Computed values

* Mo2SSe2Te (space group P3m1), P3m1 order with 4% unlike pairs: MACE-MPA-0+D3(BJ) (machine-learned potential) energy difference ΔE with respect to the P3m1 arrangement having 31% dissimilar-atom pairs 0.290 meV per atom